Within DFT (PBEsol), Al2CuAgO4 (P-6m2, No. 187) (remark: doubtful) is found to have a hole effective mass m_h* harmonically averaged over directions of 6.616 mₑ.